Calculated properties

At the optB88-vdW//rev-vdW-DF2 level, Ru(cyclo[CCH2CH2CHCHCH2CH2CH])(CO)3 adsorbed on Ru(0001) (remark: the same calculation in rev-vdW-DF2 missed its lab check; a ligand is bound by another atom than usual) shows a formation energy referenced to solid Ru and gas-phase CH₄, H₂O and H₂ of 10.00 eV.

At the CCSD(T)//ωB97X-D3(BJ) level, the gas-phase dissociative electron attachment e⁻ + nBuSH → CH3CH2CH2CHSH⁻ + H (parent molecule: 1-butanethiol) (remark: not checked against measurements) shows a thermochemical threshold Eth(0 K) of 3.34 eV.

According to ωB97M-V//ωB97X-D3(BJ), gas-phase elimination of an atomic fluorine anion from CFI₂⁻ to leave CI₂ (remark: not checked against measurements) has a dissociation energy (T = 0 K) of 3.51 eV.

At the a collision-limit estimate on PBE0-D3(BJ) with Lindemann falloff level, the gas-phase reaction Al(N(CH3)2)(CH3)2 → Al(N(CH3)2)(CH3) + CH3 (remark: not checked against measurements) shows a log k upper limit (base 10, k in s⁻¹) at 300 °C and 100 Pa N₂ of -12.3.